When gaseous PO(OMe)2 (name: dimethoxooxophosphorus) is calculated with ωB97M-V//ωB97X-D3(BJ), the O 2p component of the MO hosting the attached electron after geometry relaxation of the anion is 46 %, the P 3p component of the MO hosting the attached electron after geometry relaxation of the anion is 25 %, the P 3s component of the MO hosting the attached electron after geometry relaxation of the anion is 18 %, the C 2p component of the MO hosting the attached electron after geometry relaxation of the anion is 5 % and the √⟨r²⟩ of the excess-electron orbital at the anion's equilibrium structure is 1.7 Å.

When gaseous FeO2 (name: iron dioxide) is calculated with ωB97M-V//ωB97X-D3(BJ) (remark: a ground state's spin is unsure), the O 2p component of the MO hosting the attached electron after geometry relaxation of the anion is 89 %, the Fe 3d component of the MO hosting the attached electron after geometry relaxation of the anion is 8 % and the √⟨r²⟩ of the excess-electron orbital at the anion's equilibrium structure is 1.2 Å.

We ran ωB97M-V//ωB97X-D3(BJ) on gaseous AsO2F (name: fluorodioxoarsenic) and found that its O 2p component of the MO hosting the attached electron after geometry relaxation of the anion is 54 %, its As 4s component of the MO hosting the attached electron after geometry relaxation of the anion is 18 %, its As 4p component of the MO hosting the attached electron after geometry relaxation of the anion is 16 %, its F 2p component of the MO hosting the attached electron after geometry relaxation of the anion is 6 %, its proportion of the added electron's orbital lying outside the occupied shells of the free atoms at the optimized anion geometry is 6 % and its √⟨r²⟩ of the excess-electron orbital at the anion's equilibrium structure is 1.7 Å.